Calculated properties

Task: estimate the r²SCAN+rVV10 result for 2H-MoS2 (P63/mmc) with Hf on 4.17% of the Mo sites (7.7×10²⁰ cm⁻³) (bulk layered crystal, periodic array of neutral dopants, at the undoped r2SCAN+rVV10 lattice, site symmetry -6m2) (remark: not checked against measurements).
Answer: average bond length around Hf 2.489 Å, Hf off-centering distance 0.00 Å and ⟨d_NN⟩ of the replaced atom in the pure host 2.405 Å